Q: What does DFT-LDA give for triclinic MgAl4 (010) (P-1, triclinic) (14.1 Å film) (remark: doubtful: it includes the strain energy of another functional's geometry)?
A: The surface energy is 1.03 J/m².